First-principles data

When FeGa2Se3S (P1, #1) is calculated with r2SCAN, the energy above the convex hull is 20 meV/atom, the cohesive energy is 3.62 eV per atom and the density ρ is 4.66 g/cc.